compound & symmetry & case & theory & remark & E$_{vac}$ − E$_{F}$ [eV] \\
\hline
ordered Ba$_{0.5}$Sr$_{0.5}$Al(110) slab & Cmcm, No. 63 & 8.8 Å film & LDA & - & 2.24 \\
Ti2MoPd & Fm-3m & (110) surface, 6.6 Å film & HSE12s & - & 4.50 \\
SrMgAg(100) slab & P4/nmm, No. 129 & 11.3 Å film & TM & - & 3.10 \\
HfTiNbSi$_{6}$(110) slab & Imm2, No. 44 & 9.1 Å film & PBEsol & - & 3.96 \\
hR6-CaSi$_{2}$(11$\bar{2}$0) slab & - & 7.7 Å film & HSE06 & - & 3.53 \\
Ir8Co & I4/mmm & (100) surface, 12.1 Å film & r²SCAN & doubtful & 4.86 \\
CaNiO$_{3}$(100) slab & I4/mcm, No. 140 & 10.1 Å film & HSE06 & doubtful & 5.77 \\
BaNiSb & P213 & (001) surface, 13.6 Å film & r²SCAN & - & 3.05 \\
ordered Hf$_{0.5}$Zr$_{1.5}$N(010) slab & Amm2, No. 38 & 11.4 Å film & PBEsol & - & 3.36 \\
MgLa$_{3}$Al$_{2}$(11$\bar{2}$0) slab & P$\bar{3}$m1, No. 164 & 8.0 Å film & SOGGA & - & 3.24 \\
L21 ScCu$_{2}$Ga(110) slab & - & 10.8 Å film & PBEsol & - & 3.95 \\
Cr5Al & P4/mmm & (110) surface, 6.1 Å film & r²SCAN & doubtful & 4.74 \\